crystal & symmetry & case & theory & distance from Sn to its farthest first-shell neighbor [Å] & (001) out-of-plane strain [%] \\
\hline
SnPbTe$_2$ & No. 51 & +1% biaxial strain in the (001) plane & r2SCAN & 3.242 & -1.104 \\